La3Cu4P4 (space group #71), neutral interstitial C (C_{i}), cell size N_atoms = 33 by r2SCAN meta-GGA → largest displacement magnitude among host-lattice atoms 0.126 Å
(10-11) AlB2 surface (space group #191), thickness t = 6.1 Å by DFT (PBEsol) → surface energy per unit area 1.92 J m-2
(11-20) Cs4BeP2 surface (space group #166), thickness t = 14.9 Å by r2SCAN+SOC → IP 2.21 eV
Ba8V7O22 (space group R-3m) by r2SCAN+D3(BJ)-ATM (remark: doubtful: the run may have ended in a false, metastable or unconverged electronic or spin state) → N(E) within ~0.4 eV of EF 0.193 states/eV per atom, spin polarization near EF 87.42 %